First-principles data

| compound | space group | case | functional | electron affinity [eV] |
|---|---|---|---|---|
| HfMo₂O₈ | - | neutral oxygen vacancy (2-fold site) in a sheet, 33-atom cell | WC | 5.44 |
| InAlNSb(11-20) surface | P3m1 | 7.8 Å film | r²SCAN+D3(BJ) | 4.61 |
| Al₄NP₃(11-20) surface | R3m | 9.2 Å film | hybrid DFT (HSE06) | 4.20 |
| MgLa₂O₄(110) surface | Cmce | 7.5 Å film | DFT (LDA) | 1.84 |
| MgCd₂STe₂(010) surface | Cm | 11.0 Å film | hybrid DFT (HSE06) | 3.56 |
| Cd₄AsSe₂I(100) surface | I-42m | 15.6 Å film | DFT-PBEsol | 4.15 |
| BeGeN2 | - | (110) film, about 7 Å thick (on the ordered crystal's own axes), with Ca for the outermost Be | rVV10 | 2.15 |
| CdSnAsSb(010) surface | Cc | 9.0 Å film | HLE16 | 5.00 |